formula	symmetry	system	functional	remark	result
HfZrS4	-	two-dimensional structure	optB88-vdW	doubtful	effective mass of electrons 0.41 m0
Ti4Ru2CN	P-3m1	-	SevenNet-0 (machine-learned potential)	-	C44 56.04 GPa; ν (Hill average) 0.388; speed of sound (longitudinal, polycrystalline) 7.028 km/s; vt (polycrystal) 3.009 km/s; elastic Debye temperature θD 432.1 K
Hf4ZrSe9Te	No. 156	-	PBE+D3(BJ)	-	density of states within about 0.4 eV of the Fermi energy 0.136 states/eV per atom
YScAlN3	P3m1	+1.2% uniaxial strain along [1-100]	GW (G0W0 from LDA)	-	calculated energy band gap 1.1 eV
WS2	-	two-dimensional structure	DFT (LDA)	-	CBM depth below vacuum 3.8 eV
TaSbO5	No. 65	-	DFT-PBE	-	hole effective mass mh* harmonically averaged over directions 2.306 m0; energy relative to the Cmcm ordering 12.02 meV/atom
Cr2Ni3Zn	No. 123	-	MACE-MPA-0 (machine-learned potential)	-	compression modulus 166 GPa
B2AlP3	Imm2	-	DFT-PBEsol	-	volume per atom 14 Å3/atom